formula, space group, case, method, remark, result
Rh5Al, Cmmm, "In substituting for Al, 1 in 6", r²SCAN, -, substitutional energy 1.4 eV
TiFeSi, "Pnma, No. 62", -, GGA-PBEsol, -, B0 197 GPa
Be2SiGePSbAs2, "P1, No. 1", -, HSE, doubtful: it includes the strain energy of another functional's geometry, Be2Ge2PSbAs2–Be2Si2PSbAs2 mixing energy (P1 endmembers as reference) -1.450 meV/atom
Mg2Ni4C, "I41/amd, No. 141", "(001)-oriented surface, 5.6 Å thick", BEEF-vdW, doubtful: it includes the strain energy of another functional's geometry, surface energy γ 1.4 J m-2
MgPbF6, "R-3, No. 148", "Bi_Pb, 1 in every 4 substituted", r²SCAN, -, net spin magnetic moment per cell 1 μ_B; largest single-site spin moment (m_max) 0.195 μ_B
TaNbIr4, "P1, No. 1", -, PET-OMat-S (machine-learned potential), -, TaIr2–NbIr2 mixing energy (C2/m endmembers as reference) -0.291 meV/atom
MgCd3O4, "Cmmm, No. 65", "neutral V_Mg, 32-site supercell", LDA, -, largest single-site spin moment (m_max) 0.000 μ_B
FeB-type ZrGe, -, "Sb_Ge, 1 in every 16 substituted", r2SCAN+SOC, -, density of states within about 0.4 eV of the Fermi energy 0.317 states/eV per atom
anticotunnite Mg2Si, -, "Ga_Si, 1 in every 16 substituted", AM05, -, density of states within about 0.4 eV of the Fermi energy 0.262 states/eV per atom
UPb2, "Cmmm, No. 65", -, HSE, -, theoretical E_gap 0.0 eV
CsLi2Sb, "Pmmn, No. 59", "(100)-oriented surface, 4.8 Å thick", r2SCAN+SOC, -, theoretical E_gap 1.2 eV
MnPt4Pd3, "I4/mmm, No. 139", "neutral Pt_Mn, 32-atom supercell, referenced to the pure elements", GGA-PBEsol, -, E_f 1.2 eV
Mg2CdHgSe4, I-42m, "Au substituting for Hg, 1 in 4", r2SCAN0, -, theoretical maximum bandgap in the neighbourhood of the Fermi energy 1.397 eV; theoretical ε(lowest unoccupied) − ε(highest occupied) 0.000 eV; largest single-site spin moment (m_max) 0.231 μ_B
PbFAt, "P4/nmm, No. 129", "two-dimensional crystal, 1 layer thick", r2SCAN+rVV10, -, electron affinity (EA) 4.1 eV
MoCrPt14, "P4/mmm, No. 123", "neutral V_Pt (site 3 of 5), 32-site supercell", GGA-PBEsol, doubtful, net spin magnetic moment per cell 4.303 μ_B
SnGe7, "C2/m, No. 12", "In_Sn, 1 in every 4 substituted", r²SCAN, -, density of states within about 0.4 eV of the Fermi energy 0.131 states/eV per atom
Mg2ZrTi, "P4mm, No. 99", "(110)-oriented surface, 10.5 Å thick", GGA-PBEsol, -, surface energy γ 1.4 J m-2
TaMo3CN3, P3m1, "Si substituting for C, 1 in 4", rMS-RPBEl, "doubtful: the average over energy may be far from the value at the Fermi level itself, and can even change the other way", density of states within about 0.4 eV of the Fermi energy 0.321 states/eV per atom
BaScO3, "Pm-3m, No. 221", "In_Sc, 1 in every 8 substituted", HSE, -, substitutional energy 5.5 eV
Ta4NbC5, "I4/m, No. 87", -, SevenNet-l3i5 (machine-learned potential), -, heat of formation -0.6 eV/atom
TiPtNiZn, "I-4m2, No. 119", "(100)-oriented surface, 7.6 Å thick", r²SCAN, -, surface energy γ 2.2 J m-2
ZrTi2Nb2N5, "I4mm, No. 107", -, PET-OMAD-S (machine-learned potential), -, stiffness matrix element C44 103.2 GPa; Poisson's ratio (Voigt–Reuss–Hill average) 0.278; longitudinal wave velocity of the polycrystalline aggregate 8.047 km s⁻¹; transverse wave speed cT in a polycrystalline solid 4.463 km s⁻¹; θD from the mean sound velocity 679.0 K
MgAu5Ag2, C2/m, "neutral Ag-on-Mg antisite, 32-atom cell, from the pure elements", r²SCAN, -, E_f 1.4 eV
Rb6Zr3S2F16, "P1, No. 1", dopants far apart, r²SCAN, -, theoretical maximum bandgap in the neighbourhood of the Fermi energy 2.636 eV; theoretical ε(lowest unoccupied) − ε(highest occupied) 2.636 eV
Ag2SnSbTe4, "P2/m, No. 10", "neutral Sn_Sb, 32-site supercell", GGA-PBEsol, -, density of states within about 0.4 eV of the Fermi energy 0.350 states/eV per atom
TaWSe2Te2, "P3m1, No. 156", "neutral V_Ta (next to 6 Se), 36-atom supercell, referenced to the pure elements", r2SCAN+rVV10, doubtful: a reported test of magnetic order or of stability may not show what is said of it, E_f 4.0 eV
chalcopyrite CuBS2, -, "Sn_B, 1 in every 8 substituted", AM05, doubtful: it includes the strain energy of another functional's geometry, substitutional energy 2.6 eV
Ir2CoNiAl4, "P4/mmm, No. 123", "Ag_Ni, 1 in every 4 substituted", GGA-PBEsol, -, substitutional energy 1.4 eV
Be2Cl3I, "Cm, No. 8", "Ga_Be, 1 in every 12 substituted", HSE06+D3(BJ), -, theoretical maximum bandgap in the neighbourhood of the Fermi energy 2.684 eV; theoretical ε(lowest unoccupied) − ε(highest occupied) 1.407 eV; net spin magnetic moment per cell 1 μ_B; largest single-site spin moment (m_max) 0.324 μ_B
Ti2WRh, "P4/mmm, No. 123", "(110)-oriented surface, 4.4 Å thick", HSE03, -, E_vac − EF 4.1 eV
Sr3CaZn2, P4mm, -, SOGGA, doubtful: it includes the strain energy of another functional's geometry, heat of formation -0.1 eV/atom
Cr5Pt3, "Cmmm, No. 65", "Au_Pt (next to 8 Cr and 4 Pt), 1 in every 12 substituted", PET-OMat-S (machine-learned potential), -, substitutional energy 1.2 eV